DFT results

crystal & system & theory & remark & lowest principal value of the elastic dipole (positive if it expands the crystal) (charge 0) [eV] & middle principal value of the elastic dipole (positive if it expands the crystal) (charge 0) [eV] & highest principal value of the elastic dipole (positive if it expands the crystal) (charge 0) [eV] \\
\hline
4H-silicon carbide & Be$_{\mathrm{Si}}$-H$_{\mathrm{i}}$ complex, ground-state structure at each charge state q & DD-r2SCAN & not checked against measurements & -2.3 & 3.7 & 12.0 \\